DFT results

compound; symmetry; system; functional; remark; result
ScBi2O4Cl; P4/mmm; -; PBEsol; -; bulk modulus 83 GPa
Zr5Ni4Al; P4/m, tetragonal; -; MACE-MPA-0 (machine-learned potential); without LO-TO splitting; top optical phonon 221 cm⁻¹
Ag2Te2S; C2/m; -; TASK; -; density of states within about 0.2 eV of the Fermi level 0.415 states/eV per atom
Li2HgSiSSe3; P1, triclinic; P1 ordering, 67% unlike pairs; HSE06; -; energy relative to the Cm order with 67% unlike pairs 1.217 meV/atom
Ba2BiPbS6; P4/mmm, tetragonal; -; LDA; -; density of states within about 0.2 eV of the Fermi level 0.441 states/eV per atom
CsAuBr2; P4/nmm; -; r2SCAN; -; volume 35 Å³ per atom
BeZn3Te4; P-4m2, tetragonal; -; PBEsol; -; energy of formation -0.4 eV per atom
CrWCo10; Cm, monoclinic; -; mBEEF; doubtful: it includes the strain energy of another functional's geometry; energy of formation 0.1 eV per atom